DFT results

According to r2SCAN+rVV10 with HSE06 band edges, AgGaSe$_{2}$(101) (I-42d) grown on MgGeP$_{2}$(101) (I-42d), coincidence cell 2 (remark: this method missed its lab check) has a valence band step from MgGeP$_{2}$ to AgGaSe$_{2}$ of 0.17 eV and a conduction band step from MgGeP$_{2}$ to AgGaSe$_{2}$ of -0.53 eV.